Simulation summary

According to DFT-r2SCAN, the (001) surface of Ti6Co5Cu (Immm) (6.3 Å film) (remark: doubtful) has an E$_{surf}$ of 2.25 J m-2.

At the r2SCAN+D3(BJ)-ATM+SOC level, the (100) GaAl$_{4}$As$_{3}$Sb$_{2}$ surface (#119) (8.3 Å film) (remark: doubtful: it includes the strain energy of another functional's geometry) shows an E$_{surf}$ of 0.80 J m-2.

According to DFT-HSE06, the (100) CoPd$_{5}$ surface (#65) (5.7 Å film) (remark: doubtful: it includes the strain energy of another functional's geometry) has an E$_{surf}$ of 1.54 J m-2.

According to BEEF-vdW, the (010) Cd$_{4}$S$_{3}$Se surface (#12) (3.9 Å film) (remark: doubtful: it includes the strain energy of another functional's geometry) has an E$_{surf}$ of 0.42 J m-2.

At the rev-vdW-DF2 level, the (11$\bar{2}$0) PdAuIn surface (#166) (4.4 Å film) (remark: doubtful: it includes the strain energy of another functional's geometry) shows an E$_{surf}$ of 0.90 J m-2.

According to SevenNet-0 (machine-learned potential), the (110) InAl$_{5}$ surface (#123) (10.4 Å film) has an E$_{surf}$ of 0.48 J m-2.

According to DFT-HSE06, the (100) Pd$_{4}$AgSn surface (#12) (4.2 Å film) (remark: doubtful: it includes the strain energy of another functional's geometry) has an E$_{surf}$ of 1.36 J m-2.

At the PET-MAD-S 1.6 (machine-learned potential) level, the (100) Ag$_{4}$Zn$_{3}$ surface (#139) (7.6 Å film) shows an E$_{surf}$ of 1.04 J m-2.